Computed values

Mg<sub>3</sub>Rb<sub>2</sub>GeP<sub>4</sub> [C222, #21]
functional: DD-r2SCANH
calculated band-gap energy: 2.07 eV

Mg3ZnO2S2 [Pmm2]
functional: hybrid DFT (HSE06)
maximum phonon frequency at Γ (simulation cell): 605.6 cm⁻¹